DFT results

Ge2SiN4 [Cc], +1.12% shear strain between [010] and [001]; optB88-vdW; electron effective mass: 0.31 electron masses
gallium(II) telluride (GaTe), nanosheet, on the lattice of GaSe; PBEsol; electron affinity: 3.66 eV
SnMoS4 [P-6m2], +3% uniaxial strain along [0001]; PBE+D3(BJ); lattice constant a: 3.364 Å; lattice constant c: 12.24 Å; density: 4.748 g/cm³; mean distance to the nearest neighbour: 2.501 Å; shortest distance from Mo to its first shell of neighbours: 2.456 Å; longest distance from Mo to its first shell of neighbours: 2.456 Å
Ba2Ru2N3F3 [Fmm2], +0.8% uniaxial strain along [100]; LDA; density of states within about 0.2 eV of the Fermi level: 0.197 states/eV per atom
Na4Cl3Br [I4/mmm], +1.5% biaxial strain in the (100) plane; MACE-MPA-0+D3(BJ) (machine-learned potential); energy relative to the unstrained cell: 1.794 meV/atom; mean in-plane stress, positive in tension: 0.806 GPa
delta-tantalum mononitride; PBE; bulk modulus: 334 GPa; vs experiment: TaN (phase not stated): bulk modulus = 288 GPa
B20 cobalt monosilicide, +1.5% biaxial strain in the (001) plane; WC; calculated band gap: 0.00 eV
Ge5Si3 [Cm], -3% uniaxial strain along [010]; Tersoff (force field); energy relative to the unstrained cell: 8.671 meV/atom; uniaxial stress, positive in tension: -4.200 GPa